Q: What does r²SCAN give for zirconium (P63/mmc)?
A: The density is 6.46 g/cm³, the energy above competing phases is 65 meV/atom and the states at Fermi level is 1.31 per eV per atom.
When Zr (hexagonal, P63/mmc) is measured, the density is 6.506 g/cm³ (293 K).